* single O atom inserted into amorphous VN, begun with parallel moments, in one cell, at the most stable site, with nearby atoms V 1.94, V 1.99, V 2.07, V 2.29 Å away: DFT-PBEsol (remark: a most stable site has a host atom moved to another place, and a lower one may have been missed; a learned potential made the glass) O Bader charge -1.18 e, estimated oxygen partial volume v_O 2.0 Å³, Δr_max over all host atoms (found for N) 2.30 Å
* α-Al2O3 in R-3c, #167, migration of the Au interstitial, path: the lowest for long-range travel, charge +1: DFT-HSE06 (remark: not checked against measurements) lowest principal value of the migration dipole tensor, P_saddle − ⟨P_ground⟩ with the ground state averaged over its orientations (positive when it dilates the lattice) -10.3 eV, second-largest eigenvalue of the migration dipole tensor P_sad − ⟨P_gs⟩, ground state averaged over its orientations, positive sign for dilation -1.3 eV, largest eigenvalue of ΔP_ij = P_ij(saddle) − ⟨P_ij(ground state)⟩ averaged over orientations (positive for lattice expansion) 10.4 eV
* MoP in P-6m2, #187, substitutional Hf impurity at the Mo site, chemical potentials bounded by the elemental phases or spontaneous vacancy formation, competing compounds not considered: RPBE on r²SCAN geometries (remark: not checked against measurements) solution energy of Hf under Mo-rich conditions, relative to bulk Hf -0.53 eV, solution energy of Hf under P-rich conditions, relative to bulk Hf -1.78 eV
* clean Si(100)-p(2×2) buckled-dimer surface after addition of 13.5 Br atoms per nm², recoil ejection of SiBr3 from the surface, outward momentum normal to the surface imparted to the entire SiBr3 moiety, attached via 1 Si–Si bond with its Si lying 2.04 Å beneath the topmost atom, 1.18 nm² simulation cell, 0 K: DFT-r2SCAN (remark: Bader's method divides the host's own bonds unreliably) pre-kick Bader charge of the kicked Si 1.90 e, mean partial charge from Bader analysis on the silicon attached to it before momentum transfer 1.26 e